First-principles data

We ran r2SCAN+U on monoclinic Na₂AgCr₂O₈ (space group P2₁/c) and found that its density is 3.39 g/cm³ and its energy above competing phases is 39 meV/atom.
We ran r2SCAN+rVV10 on orthorhombic Hf₂Si₃Bi₂ (space group Cmcm) and found that its density is 9.92 g/cm³, its energy above competing phases is 90 meV/atom, its cohesive energy is 5.12 eV/atom and its states at Fermi level is 0.39 per eV per atom.
When Ga2TaO3 (space group P2) is calculated with r²SCAN, the density is 7.39 g/cm³ and the energy above competing phases is 64 meV/atom.
When orthorhombic WNi₃ (space group Pmmn) (no spin) is calculated with r²SCAN, the density is 12.91 g/cm³, the cohesive energy is 5.55 eV/atom and the states at Fermi level is 0.631 per eV per atom.
We ran r²SCAN on trigonal Ag₂Zn₃O₄ (space group P3m1) and found that its density is 6.68 g/cm³, its energy above competing phases is 97 meV/atom, its cohesive energy is 3.43 eV/atom and its states at Fermi level is 0.28 per eV per atom.
When rhombohedral Ca₃Ru (space group R-3m) is calculated with r²SCAN, the density is 2.57 g/cm³, the energy above competing phases is 23 meV/atom, the cohesive energy is 3.11 eV/atom and the states at Fermi level is 0.49 per eV per atom.
When monoclinic ZrTaV₂Se₆ (space group P2₁/m) is calculated with r2SCAN+rVV10, the density is 6.79 g/cm³, the cohesive energy is 5.14 eV/atom and the states at Fermi level is 0.266 per eV per atom.
We ran r²SCAN on La2AlO4 (space group P21/c) and found that its density is 5.29 g/cm³, its energy above competing phases is 56 meV/atom and its cohesive energy is 6.70 eV/atom.
When Ni5N (space group I4/m) is calculated with r²SCAN, the density is 8.54 g/cm³, the energy above competing phases is 73 meV/atom, the cohesive energy is 4.61 eV/atom and the states at Fermi level is 0.95 per eV per atom.
We ran r2SCAN+U on monoclinic CuMgCoO₃ (space group Cm) and found that its density is 5.58 g/cm³ and its energy above competing phases is 45 meV/atom.
We ran r2SCAN+U on monoclinic Y₃NiO₆ (space group P2/m) and found that its density is 5.19 g/cm³ and its energy above competing phases is 154 meV/atom.
When tetragonal WMn₃Al₄Si₄ (space group P4/nmm) is calculated with r²SCAN, the density is 6.27 g/cm³, the energy above competing phases is 44 meV/atom, the cohesive energy is 4.49 eV/atom and the states at Fermi level is 0.11 per eV per atom.
We ran r²SCAN on Ba2HfNbTe6 (space group P-1) and found that its density is 6.22 g/cm³, its energy above competing phases is 40 meV/atom and its cohesive energy is 4.32 eV/atom.
When Pt2FeGa (space group I4/mmm) is calculated with r²SCAN, the density is 15.03 g/cm³, the energy above competing phases is 56 meV/atom, the cohesive energy is 5.18 eV/atom and the states at Fermi level is 0.32 per eV per atom.
We ran r²SCAN on orthorhombic HfWRu (space group Cmcm) and found that its density is 14.98 g/cm³, its energy above competing phases is 251 meV/atom, its cohesive energy is 7.20 eV/atom and its states at Fermi level is 0.75 per eV per atom.
We ran r²SCAN on orthorhombic Ga₂Ge (space group Pmna) (no spin) and found that its density is 5.68 g/cm³, its cohesive energy is 3.13 eV/atom and its states at Fermi level is 0.22 per eV per atom.
We ran r²SCAN on Y4Co19Ir (space group Amm2) and found that its density is 8.19 g/cm³, its energy above competing phases is 50 meV/atom, its cohesive energy is 4.83 eV/atom and its states at Fermi level is 0.80 per eV per atom.
When hexagonal Rb₃AgO(NO₃)F (space group P-62m) (no spin) is calculated with r²SCAN, the density is 3.89 g/cm³ and the cohesive energy is 3.49 eV/atom.
When orthorhombic LaTiAs₂ (space group Pbcm) (no spin) is calculated with r2SCAN+rVV10, the density is 5.93 g/cm³, the cohesive energy is 5.16 eV/atom and the states at Fermi level is 0.486 per eV per atom.
We ran r²SCAN on orthorhombic NiZrN₂ (space group Cmcm) and found that its density is 6.29 g/cm³ and its cohesive energy is 5.98 eV/atom.
When monoclinic Fe₂Ga₂VO₈ (space group Cm) is calculated with r2SCAN+U, the density is 4.88 g/cm³ and the energy above competing phases is 27 meV/atom.
When orthorhombic ordered BeTe₀.₅Se₀.₅ (space group Pmm2) is calculated with r2SCAN+rVV10, the density is 4.74 g/cm³, the energy above competing phases is 36 meV/atom and the cohesive energy is 3.91 eV/atom.
We ran r²SCAN on monoclinic Ga₂AlB₃ (space group P2₁/m) and found that its density is 4.70 g/cm³, its energy above competing phases is 71 meV/atom, its cohesive energy is 4.61 eV/atom and its states at Fermi level is 0.15 per eV per atom.
We ran r²SCAN on Zn2Al2O5 (space group Pmc21) and found that its density is 4.85 g/cm³, its energy above competing phases is 79 meV/atom and its cohesive energy is 5.24 eV/atom.
When cubic MnRu₃Si₄ (space group Im-3m) is calculated with r²SCAN, the density is 8.16 g/cm³, the energy above competing phases is 91 meV/atom, the cohesive energy is 5.60 eV/atom and the states at Fermi level is 0.38 per eV per atom.
When orthorhombic Fe₂Ga₂Te₅ (space group Pmmn) is calculated with r2SCAN+rVV10, the density is 5.72 g/cm³, the energy above competing phases is 114 meV/atom, the cohesive energy is 3.30 eV/atom and the states at Fermi level is 0.22 per eV per atom.
We ran r2SCAN+rVV10 on trigonal Nb₄Al₈C₁₇ (space group P-3) (no spin) and found that its density is 3.98 g/cm³, its cohesive energy is 6.66 eV/atom and its states at Fermi level is 0.143 per eV per atom.
We ran r2SCAN+rVV10 on LaSnTaO6 (space group P4/mmm) and found that its density is 6.99 g/cm³, its energy above competing phases is 134 meV/atom and its cohesive energy is 6.58 eV/atom.
When Cd2AuGaS4 (space group I-42m) is calculated with r²SCAN, the density is 5.55 g/cm³, the energy above competing phases is 68 meV/atom and the cohesive energy is 3.15 eV/atom.
When orthorhombic BiCu₃O₄ (space group Pmmn) is calculated with r2SCAN+rVV10, the density is 7.56 g/cm³, the energy above competing phases is 95 meV/atom and the cohesive energy is 4.13 eV/atom.
We ran r²SCAN on CaTaWC (space group P4/nmm) and found that its density is 10.18 g/cm³, its energy above competing phases is 350 meV/atom, its cohesive energy is 6.40 eV/atom and its states at Fermi level is 0.59 per eV per atom.
Experimentally, Na4SnTe4 (orthorhombic, P212121) has a density of 4.15 g/cm³ (direct density measurement). When tetragonal Na₄SnTe₄ (space group P-42₁c) is calculated with r²SCAN, the density is 3.93 g/cm³, the energy above competing phases is -24 meV/atom and the cohesive energy is 2.72 eV/atom.